Computed values

* Ra<sub>3</sub>Hg<sub>2</sub> (P4/mbm): DFT-r2SCAN net magnetization 0.00 μ_B/atom
* InGeTe (P-3m1): r2SCAN+rVV10 net magnetization 0.00 μ_B/atom
* Ni<sub>3</sub>Si<sub>7</sub>P<sub>10</sub> (C2): DFT-r2SCAN net magnetization 0.00 μ_B/atom
* Cu<sub>3</sub>Zr<sub>5</sub>Te<sub>12</sub> (P2/m): DFT-r2SCAN net magnetization 0.00 μ_B/atom
* SrGa<sub>2</sub>Sn<sub>4</sub> (Amm2): DFT-HSE06 net magnetization 0.00 μ_B/atom
* SmPaN2 (R-3m): DFT-r2SCAN (remark: 4f moments left out) net magnetization 0.00 μ_B/atom
* AuSb7Te (P3m1): DFT-r2SCAN net magnetization 0.00 μ_B/atom
* Ag2BiSbS4 (Imma): r2SCAN+D4 net magnetization 0.00 μ_B/atom